Simulation summary

Task: estimate the HSE06 on r²SCAN geometries result for an O atom (bonded to 1 In and 2 Ga at 1.83 to 2.12 Å) (the lower in coupling of 2 such) in a-In-Ga-O (cation ratio In:Ga = 1:5) (defect-free quenched configuration #7) (remark: such values missed their lab check; a learned potential made the glass).
Answer: quadrupole coupling C_Q of ¹⁷O 5.42 MHz

Task: estimate the HSE06 result for Ir on Hf's site in HfO2 (Pca21) (remark: spin-orbit coupling matters here, and is left out; less sure for a partly filled d or f shell; an unsure finite-size correction; the host's gap may be too narrow).
Answer: transition level above valence band (-3/-5) 4.99 eV and transition level below conduction band (-3/-5) 1.11 eV

Task: estimate the r2SCAN result for a Ga atom (bonded to 4 O; 3.41 Å from the defect) at an O vacancy (charge 0; the missing O was bonded to 1 In, 1 Ga and 1 Zn; nearest metals Zn at 1.5 Å, Ga at 1.7 Å, In at 2.5 Å, In at 3.1 Å and Ga at 3.4 Å) in amorphous In-Ga-Zn-O (In:Ga:Zn = 3:2:1) (remark: such values missed their lab check; a learned potential made the glass).
Answer: quadrupole coupling C_Q of ⁷¹Ga -20.6 MHz and field-gradient asymmetry η 0.22

Q: What does RPBE give for RuAl (CsCl structure) Σ3 (111)[11̄0] STGB containing Mg substituted for Ru (solute concentration per unit boundary area: 1.62 nm⁻²) (remark: not checked against measurements)?
A: The segregation energy from the same sort of site in bulk RuAl (negative if bound) (most stable site) is -0.12 eV.

Task: estimate the RPBE//rev-vdW-DF2 result for Hf(cyclo[CCHCHCHCH])(CH3)2Cp adsorbed on Si-terminated HfSi(210) (axes b < c < a) (remark: the same calculation in rev-vdW-DF2 missed its lab check; an adsorbate's ring lies on the surface, and has nearly left its metal).
Answer: formation energy (against Hf(s), CH4(g) and H2(g)) 13.50 eV

Q: What does LAK on r²SCAN geometries give for an O atom (neighbours Zn at 1.93 Å (which has 3 O), Zn at 2.04 Å (4 O), Zn at 2.06 Å (5 O), In at 2.09 Å (5 O); 2.81 Å from the defect) at an O vacancy with one H 2.3 Å away (charge 0; as H on metal; the missing O was bonded to 1 In and 3 Zn; the metals nearest to the vacant site are Zn at 1.7 Å, Zn at 1.8 Å, Zn at 1.8 Å, In at 2.3 Å and Ga at 3.6 Å) in amorphous In-Ga-Zn oxide (In:Ga:Zn = 1:1:4) (remark: not checked against measurements; a learned potential made the glass; it may ionize in a larger cell; this form is never the stable one in HSE06)?
A: The isotropic ¹⁷O hyperfine coupling is -41.3 MHz, the principal ¹⁷O hyperfine value (smallest in size) is -31.0 MHz, the principal ¹⁷O hyperfine value (middle in size) is -31.4 MHz and the principal ¹⁷O hyperfine value (largest in size) is -61.6 MHz.

Q: What does binary-encounter-Bethe (BEB) theory on G0W0 levels//ωB97X-D3(BJ) give for gaseous GeF4(OH2) (name: aquatetrafluorogermanium) (remark: not checked against measurements)?
A: The total electron-impact ionization cross section at 15 eV is 0.0236 Å², the total electron-impact ionization cross section at 20 eV is 1.30 Å², the total electron-impact ionization cross section at 30 eV is 4.27 Å², the total electron-impact ionization cross section at 50 eV is 7.52 Å², the total electron-impact ionization cross section at 70 eV is 8.89 Å² and the total electron-impact ionization cross section at 100 eV is 9.50 Å².

Q: What does r²SCAN+rVV10 with HSE06 band edges give for P on Bi's site in rhombohedral Bi2Se3 (R-3m) (remark: this method missed its lab check)?
A: The only stable charge is 0.00 e.

Task: estimate the rev-vdW-DF2 result for RuCl on Ru/Si-terminated RuSi(110) (CsCl type) with 14.4 Si/nm² precoverage (surface cell area 0.97 nm²) (remark: an adsorbed state may be short-lived).
Answer: shortest bond from adsorbate Ru to surface Si 2.31 Å, shortest bond from adsorbate Ru to surface Ru 2.90 Å, shortest bond from adsorbate Cl to surface Si 2.30 Å and Ru-Cl bond length within the adsorbate 2.58 Å

Task: estimate the r²SCAN+rVV10 result for a C atom (in CH3; bonded to 3 H, and to Si of the surface; one of 2 alike) of reacted InMe3 (split into CH3In (on Si) and 2 × CH3 (on Si)) on bare Si(111), with adatoms and rest atoms (2×2) (adsorbate coverage of 0.65 per nm²) (remark: the real surface's full reconstruction is left out; other products may be lower).
Answer: bond length C-H 1.09 Å, bond length C-Si (to the surface) 1.89 Å and height above the adsorbate-free surface's top heavy atom 0.8 Å

Task: estimate the r²SCAN on r²SCAN+rVV10 geometries result for a W atom (in F5W; bonded to 5 F, and to P of the surface) of the adsorbed product of the step WF6 → WF5* + F* on pristine InP (110) facet (adsorbate coverage of 0.68 per nm²) (remark: the product may have lower forms).
Answer: Bader charge of W (ground state) 2.97 e

Task: estimate the PBEsol result for the interstitial Cu atom diffusing along the (101̄2) twin boundary of WC-prototype TaN (remark: not checked against measurements; a path might leave an antisite behind).
Answer: migration barrier in the easiest direction minus the bulk's -3.70 eV and migration barrier in the easiest direction minus the bulk's, plus the segregation energy -8.76 eV

Q: What does r²SCAN+rVV10 give for the reaction Zn-O + HCl → Zn-Cl + H-O of one molecule with one Zn-O bond in Zn₂SiO₄ in the amorphous state (one site picked for a low TS, d(Zn–O) = 3.36 Å, CN(attacked Zn) = 3 O, CN(leaving O) = 1 Si + 2 Zn, angles to the bond at O = 64°, 113°, 139°) (remark: a learned potential made the glass; other bonds change too; the molecule falls apart with no barrier; the attacked bond doesn't fully break; counted from a lower form of the glass)?
A: The zero-point correction to the reaction energy (from the free gas and the empty glass) is 0.12 eV.

Task: estimate the PBE0-D4//rev-vdW-DF2 result for solid Mg(C14H29OSi2)2 (C14H29OSi2 has SMILES C[Si](C)(C)[CH-]C=C(CC1CCCO1)[Si](C)(C)C) (molecular crystal, space group Pccn, 4 formula units per primitive cell) (remark: the same calculation in rev-vdW-DF2 missed its lab check on differences between like compounds).
Answer: static sublimation energy (no vibrations) 149.9 kJ/mol, sublimation enthalpy at 298 K (estimated as the static energy minus 2RT) 145.0 kJ/mol and D4 dispersion part of the static sublimation energy 163.1 kJ/mol

Q: What does transition-state theory on HSE06-D3(BJ)//r²SCAN+rVV10 with a ωB97M-V cluster correction give for the reaction O-SiHCl2* + H2O2 → O-SiHCl(OOH)* + HCl (co-reactant's ligand exchange; following O-H* + SiHCl3 → O-SiHCl2* + HCl; the grafted Si is bonded to one O of the surface) on (101) surface of α-cristobalite SiO₂ with 4.9 Q³ silanols per nm² (1.63 nm² supercell) (remark: r2SCAN+rVV10 missed its lab check on barriers; a higher saddle may lie on the way)?
A: The log10 of the rate of crossing the barrier in s⁻¹ (from the gas at 1 Torr, per free site, 100 °C) is -1.3, the log10 of the rate of crossing the barrier in s⁻¹ (from the gas at 1 Torr, per free site, 200 °C) is -1.2, the log10 of the rate of crossing the barrier in s⁻¹ (from the gas at 1 Torr, per free site, 300 °C) is -1.0, the log10 of the rate of crossing the barrier in s⁻¹ (from the gas at 1 Torr, per free site, 400 °C) is -1.0, the log10 of the rate constant of crossing the barrier in s⁻¹ (from the adsorbed state, 100 °C) is 2.9 and the log10 of the rate constant of crossing the barrier in s⁻¹ (from the adsorbed state, 200 °C) is 4.6.

Task: estimate the TASK result for Al₂O₃/Al₀.₂₅Ga₀.₇₅N(0001) with N_O near the interface (depth 1.0 Å in the amorphous Al₂O₃ from interface 1 (Ga-polar (0001) Al₀.₂₅Ga₀.₇₅N/a-Al₂O₃), site with 2 Al and 1 Ga neighbours) (remark: one site in one model; one charge is only metastable; the glass itself may hold the carrier; the defect moves or rebonds away from this site; includes a wider rearrangement of the stack; not converged with the cell's size; the same calculation in HSE06 missed its lab check).
Answer: transition level above valence band of Al0.25Ga0.75N (+5/+4) -0.69 eV